First-principles data

* clean Ru(0001) surface, band of the antisymmetric deformation of CH3 bonded to three Ru (2 modes per cell) at the reacting site before the step Me* → CH2* + H* (earlier: Me is adsorbed alone), slab model with a cell area of 1.0 nm²: rev-vdW-DF2 (remark: such values missed their lab check in r2SCAN+rVV10) mean harmonic wavenumber weighted by IR intensity 1276 cm-1
* gas-phase protolysis Rh(CH2CHCHCH2)Cp + HBr → Rh(CH2CHCHCH2)Br + CpH: ωB97M-V//ωB97X-D3(BJ) (remark: this method missed its lab check on activation energies) Δ‡H at 298 K (singlet PES, referenced to separated reactants) 79.2 kJ/mol
* hydroxylated (-111) surface of monoclinic ZrO2 with 4.5 bridging OH groups per nm², O atom (bonded to H and S; donating an H bond to O) of intact adsorbed MeSO3H, at a coverage of 0.75/nm²: r2SCAN ΔSCF on r2SCAN+rVV10 geometries (remark: its lab check passed, but had no case like this; at best metastable, as a reacted form is lower; a bond of the surface opens) O 1s binding energy (referenced to the vacuum level of the adsorbate-free surface, calibrated to one measured line) 537.85 eV, O 1s BE shift from the substrate signal 3.19 eV, O 1s core-level shift excluding final-state screening, relative to the same line of the substrate 1.64 eV, final-state relaxation term in BE(O 1s) − BE(substrate O 1s) 1.55 eV
* gas-phase ligand exchange between ZrH2F2 and SiH4 to form ZrH3F and SiH3F: transition-state theory with Eckart tunneling on ωB97M-V//ωB97X-D3(BJ) (remark: not checked against measurements) log₁₀[k∞(100 °C)/(cm³ molec⁻¹ s⁻¹)] -27.7, log₁₀[k∞(200 °C)/(cm³ molec⁻¹ s⁻¹)] -24.7, log₁₀[k∞(300 °C)/(cm³ molec⁻¹ s⁻¹)] -22.7, log₁₀[k∞(400 °C)/(cm³ molec⁻¹ s⁻¹)] -21.2